First-principles data

(110)-oriented W2Rh3Zn surface (No. 123), 3.9 Å film by PBEsol => γ_surf 2.90 J/m2